With a calculation of effective masses (r2SCAN on HSE06's structure, without spin-orbit coupling), we obtain for Cd2InAlS4 (I-42m) a mean hole mass in r2SCAN of 0.66 mₑ, a density-of-states mass of the electrons of 0.28 mₑ, an electron mass in the lightest direction of 0.25 mₑ, an electron mass in the heaviest direction of 0.40 mₑ, an electrons' distance to the next band at their edge of 1.10 eV and a density-of-states mass of the holes of 3.46 mₑ. With a calculation of effective masses (r2SCAN on HSE06's structure, without spin-orbit coupling), we obtain for CaZn₂N₂ (P-3m1) a mean hole mass in r2SCAN of 0.73 mₑ, a density-of-states mass of the electrons of 0.16 mₑ, an electron mass in the lightest direction of 0.16 mₑ, an electron mass in the heaviest direction of 0.17 mₑ, an electrons' distance to the next band at their edge of 2.57 eV and a density-of-states mass of the holes of 1.37 mₑ. With DFT (r2SCAN), we obtain for LaInS2 (R-3m) a mean hole mass in r2SCAN of 0.41 mₑ, a density-of-states mass of the electrons of 3.93 mₑ, an electron mass in the lightest direction of 1.43 mₑ, an electron mass in the heaviest direction of 2.26 mₑ, an electrons' distance to the next band at their edge of 0.27 eV and a density-of-states mass of the holes of 0.42 mₑ. With a calculation of effective masses (r2SCAN on HSE06's structure, without spin-orbit coupling), we obtain for KCuO (I4/mmm) a mean hole mass in r2SCAN of 8.50 mₑ, a density-of-states mass of the electrons of 0.84 mₑ, an electron mass in the lightest direction of 0.46 mₑ, an electron mass in the heaviest direction of 3.85 mₑ, an electrons' distance to the next band at their edge of 0.89 eV and a density-of-states mass of the holes of 8.43 mₑ.